First-principles data

Calculations on TiMoAuAl (Pmmm) with DFT-r2SCAN yield a Ti 3d projected DOS at the Fermi level (states/eV per Ti atom) of 0.65, a Mo 4d projected DOS at the Fermi level (states/eV per Mo atom) of 1.04, an Au 5d projected DOS at the Fermi level (states/eV per Au atom) of 0.093 and an Al 3p projected DOS at the Fermi level (states/eV per Al atom) of 0.16.

With DFT-r2SCAN, we obtain for IrPd₂Pt (P4mm) an Ir 5d projected DOS at the Fermi level (states/eV per Ir atom) of 2.07, a Pd 4d projected DOS at the Fermi level (states/eV per Pd atom) of 1.06 and a Pt 5d projected DOS at the Fermi level (states/eV per Pt atom) of 1.24.

With DFT-r2SCAN, we obtain for Sc₄HfZn₅ (P4/mmm) a Sc 3d projected DOS at the Fermi level (states/eV per Sc atom) of 1.16, a Hf 5d projected DOS at the Fermi level (states/eV per Hf atom) of 1.18 and a Zn 3d projected DOS at the Fermi level (states/eV per Zn atom) of 0.019.

Calculations on V₅Rh₄Pd (P4/mmm) with DFT-r2SCAN yield a V 3d projected DOS at the Fermi level (states/eV per V atom) of 1.26, a Rh 4d projected DOS at the Fermi level (states/eV per Rh atom) of 0.38 and a Pd 4d projected DOS at the Fermi level (states/eV per Pd atom) of 0.17.

Calculations on La₂NiSnN (P2₁/m) with DFT-r2SCAN yield a La 5d projected DOS at the Fermi level (states/eV per La atom) of 0.21, a La 4f projected DOS at the Fermi level (states/eV per La atom) of 0.048, a Ni 3d projected DOS at the Fermi level (states/eV per Ni atom) of 0.53, a Sn 5s projected DOS at the Fermi level (states/eV per Sn atom) of 0.016, a Sn 5p projected DOS at the Fermi level (states/eV per Sn atom) of 0.47 and a N 2p projected DOS at the Fermi level (states/eV per N atom) of 0.091.

With DFT-r2SCAN, we obtain for C36 MgNi2 (P63/mmc) a Ni 3d projected DOS at the Fermi level (states/eV per Ni atom) of 0.89.

With DFT-r2SCAN, we obtain for RhPt₂Ge₄ (C2/m) a Rh 4d projected DOS at the Fermi level (states/eV per Rh atom) of 0.32, a Pt 5d projected DOS at the Fermi level (states/eV per Pt atom) of 0.13, a Ge 4s projected DOS at the Fermi level (states/eV per Ge atom) of 0.032 and a Ge 4p projected DOS at the Fermi level (states/eV per Ge atom) of 0.18.

With DFT-r2SCAN, we obtain for ScNiPdZn (F4̄3m) a Sc 3d projected DOS at the Fermi level (states/eV per Sc atom) of 0.68, a Ni 3d projected DOS at the Fermi level (states/eV per Ni atom) of 0.66, a Pd 4d projected DOS at the Fermi level (states/eV per Pd atom) of 0.22 and a Zn 3d projected DOS at the Fermi level (states/eV per Zn atom) of 0.009.

Calculations on Ba₂AuSn (P4/mmm) with DFT-r2SCAN yield a Ba 5d projected DOS at the Fermi level (states/eV per Ba atom) of 0.61, an Au 5d projected DOS at the Fermi level (states/eV per Au atom) of 0.017, a Sn 5s projected DOS at the Fermi level (states/eV per Sn atom) of 0.032 and a Sn 5p projected DOS at the Fermi level (states/eV per Sn atom) of 0.52.

Calculations on SrAg (Pnma) with DFT-r2SCAN yield a Sr 4d projected DOS at the Fermi level (states/eV per Sr atom) of 0.60 and an Ag 4d projected DOS at the Fermi level (states/eV per Ag atom) of 0.024.

Calculations on LaZrPt (P4/nmm) with DFT-r2SCAN yield a La 5d projected DOS at the Fermi level (states/eV per La atom) of 0.81, a La 4f projected DOS at the Fermi level (states/eV per La atom) of 0.091, a Zr 4d projected DOS at the Fermi level (states/eV per Zr atom) of 0.74 and a Pt 5d projected DOS at the Fermi level (states/eV per Pt atom) of 0.13.

With DFT-r2SCAN, we obtain for Sr₂Pd₄Ga₃Si (P4̄m2) a Sr 4d projected DOS at the Fermi level (states/eV per Sr atom) of 0.42, a Pd 4d projected DOS at the Fermi level (states/eV per Pd atom) of 0.24, a Ga 4s projected DOS at the Fermi level (states/eV per Ga atom) of 0.075, a Ga 4p projected DOS at the Fermi level (states/eV per Ga atom) of 0.51 and a Si 3p projected DOS at the Fermi level (states/eV per Si atom) of 0.60.

Calculations on BaIrCu₂ (R3̄m) with DFT-r2SCAN yield a Ba 5d projected DOS at the Fermi level (states/eV per Ba atom) of 0.25, an Ir 5d projected DOS at the Fermi level (states/eV per Ir atom) of 0.79 and a Cu 3d projected DOS at the Fermi level (states/eV per Cu atom) of 0.22.

Calculations on Sc₃TaFe₈ (P3m1) with DFT-r2SCAN yield a Sc 3d projected DOS at the Fermi level (states/eV per Sc atom) of 0.20, a Ta 5d projected DOS at the Fermi level (states/eV per Ta atom) of 0.48 and a Fe 3d projected DOS at the Fermi level (states/eV per Fe atom) of 0.21.

With DFT-r2SCAN, we obtain for Y2Rh5ZnGa2 (P4/mbm) an Y 4d projected DOS at the Fermi level (states/eV per Y atom) of 0.32, a Rh 4d projected DOS at the Fermi level (states/eV per Rh atom) of 0.45, a Zn 3d projected DOS at the Fermi level (states/eV per Zn atom) of 0.009, a Ga 4s projected DOS at the Fermi level (states/eV per Ga atom) of 0.041 and a Ga 4p projected DOS at the Fermi level (states/eV per Ga atom) of 0.27.

With r2SCAN+rVV10, we obtain for Ac2Ni2Se (R-3m) an Ac 6d projected DOS at the Fermi level (states/eV per Ac atom) of 0.58, an Ac 5f projected DOS at the Fermi level (states/eV per Ac atom) of 0.078, a Ni 3d projected DOS at the Fermi level (states/eV per Ni atom) of 1.13 and a Se 4p projected DOS at the Fermi level (states/eV per Se atom) of 0.074.